Calculated properties

| formula | symmetry | system | method | remark | result |
|---|---|---|---|---|---|
| bare Pnma-NiSi(010) (b < a, c) | - | HfCl4 adsorbed on a full inhibitor layer of butanethiol (bound by BuSH → C4H9S* + H*; 4.4 per nm²), slab cell with a surface area of 1.13 nm² | transition-state theory on r2SCAN+rVV10 | not checked against measurements; the slab has a lower form; with estimated vibrations | activation energy for molecular desorption from the Arrhenius equation at 250 °C 0.51 eV; log10 of the frequency factor for molecular desorption in s⁻¹ at 250 °C 16.5; 150 °C rate constant for desorption as the intact molecule, as log10(k/s⁻¹) 10.4; 250 °C rate constant for desorption as the intact molecule, as log10(k/s⁻¹) 11.6; 350 °C rate constant for desorption as the intact molecule, as log10(k/s⁻¹) 12.3 |
| InGaZnO4 (IGZO) | P2/m | N at an interstitial site (N_{i}), Ga and Zn ordered in rows, charge +2, spin 1/2, about Cs symmetry, nucleus: O with 1 N at 1.33 Å, 1 Ga at 2.09 Å and 2 In at 2.37 to 2.39 Å, 1.33 Å from the atom with the most spin | r2SCAN on HSE06 geometries | - | ¹⁷O quadrupolar coupling constant C_Q -10.9 MHz; spin density integrated over the atom's Voronoi cell 0.165 electrons |
| bare (0001) face of ruthenium | - | (tert-butylimido)tris(dimethylamido)tantalum adsorbed on a full inhibitor layer of aniline (bound by aniline → C6H6N* + ½ H2; 1.9 per nm²), 1.57 nm² periodic slab, gas held at 10 Pa | transition-state theory on r2SCAN+rVV10 | not checked against measurements; with estimated vibrations | log10 of the equilibrium fractional coverage of the molecular (non-dissociated) precursor state at 250 °C, ignoring its reactions -5.7 |
| the aqueous conversion of [HfF4(H2O)2] (octahedral, singlet) to [HfF4(H2O)3] (capped trigonal prismatic, singlet) | - | balanced by liquid water | ωB97M-V/SMD//B3LYP-D4 with no outer waters | not checked against measurements | ΔG°(25 °C) 15.5 kJ/mol |